crystal, symmetry, functional, result
Ag4BaBr6, #121, r2SCAN+rVV10, average Bader volume per Ag atom 22.3 Å3; average Bader volume per Ba atom 28.1 Å3; average Bader volume per Br atom 34.5 Å3
In5Pd2Ti4, #10, r2SCAN, average Bader volume per Ti atom 12.2 Å3; average Bader volume per Pd atom 20.4 Å3; average Bader volume per In atom 23.9 Å3